Computed values

rev-vdW-DF2 run on AlH(CH₃)/RhAl(110) adsorption system (Al/Rh-terminated, 3.0 CH₂CHCH₂/nm² preadsorbed), A = 1.01 nm² finished: shortest bond from adsorbate Al to surface Rh = 2.39 Å, shortest bond from adsorbate Al to surface Al = 2.94 Å, shortest bond from adsorbate H to surface Rh = 1.67 Å, Al-C bond length within the adsorbate = 1.97 Å, C-H bond length within the adsorbate = 1.10 Å, Al-H bond length within the adsorbate = 1.94 Å